Computed values

CsKVF7 (space group Pmmn) / r2SCAN+U (remark: the crystal is unstable) / energy to give off F2: 1.77 eV per molecule
RbBaCoF6 (space group F-43m) / r2SCAN+U / energy to give off F2: 3.74 eV per molecule / mass that the first step gives off as F2: 4.8 %